Q: What does ωB97X-D3(BJ) give for the gas-phase reaction Ta(OH)$_{3}$F$_{2}$ + H$_{2}$O → Ta(OH)$_{4}$F + HF?
A: The d(Ta-F) for the reacting bond of reactant 1 is 1.92 Å, the Mayer bond order of the reacting Ta-F bond in the first reactant is 0.91, the Hirshfeld atomic charge on tantalum in reactant 1 is 0.92 e, the second reactant's reacting H–O bond length is 0.96 Å and the Mayer bond order of the reacting H-O bond in the second reactant is 1.00.